Calculated properties

Crystal  Space group  Case  Theory  Remark  Result
ordered Hf0.5Zr0.5O2  Pc  La–F defect pair (La(Zr)–F(O)), polar orthorhombic phase, Hf and Zr in alternate (001) planes, charge -1, spin 1/2, on the O site with 1 Hf and 2 Zr at a mean 2.11 Å, about C1 symmetry, nucleus: Zr with 7 O at 2.07 to 2.22 Å, 3.3 Å from the atom with the most spin  PBEsol on HSE06 geometries  not checked against measurements; this charge is never the stable one; the sign means little, as η is near 1  ⁹¹Zr nuclear quadrupole coupling constant (NQCC) -11.4 MHz
monoclinic ZrO2  P21/c  Al on Zr's site next to N on O's site, charge +1, spin 1/2, on the O site with 3 Zr at a mean 2.09 Å, about C1 symmetry, nucleus: Zr with 7 O at 2.01 to 2.36 Å, 3.28 Å from the atom with the most spin  r2SCAN on HSE06 geometries  this charge is never the stable one  ⁹¹Zr nuclear quadrupole coupling constant (NQCC) 34.0 MHz; Voronoi spin population of the atom 0.010 electrons
zircon (ZrSiO4)  -  vacancy–Al defect pair (Vac(O)–Al(Si)), charge 0, spin 1/2, about Cs symmetry, nucleus: Zr with 8 O at 2.12 to 2.28 Å, 3.63 Å from the atom with the most spin  r2SCAN on HSE06 geometries  -  ⁹¹Zr nuclear quadrupole coupling constant (NQCC) -25.7 MHz; Voronoi spin population of the atom 0.008 electrons